{"compound": "Ru(0001) with a terrace F density of 4.0 per nm²", "system": "etch step *RuF4 + *F → RuF5(g) (the Ru is an adatom, and takes F from the terrace), 1.01 nm² slab cell", "method": "rev-vdW-DF2//r²SCAN+rVV10", "remark": "not checked against measurements; its electronic state is in doubt; the initial surface has a lower form", "reaction energy (to the adsorbed products, before desorption) [eV]": 0.29, "reaction energy (to the adsorbed product in its lowest form found) [eV]": 0.22}
{"compound": "Mo(110) (clean surface)", "system": "reaction HexSH → C6H13* + S* + H* (in which further bonds part too; HexSH = hexanethiol), in-plane cell area 1.12 nm²", "method": "optB88-vdW//r²SCAN+rVV10", "remark": "not checked against measurements; other bonds change too", "reaction energy (from the separated reactants to the adsorbed products) [eV]": -4.78}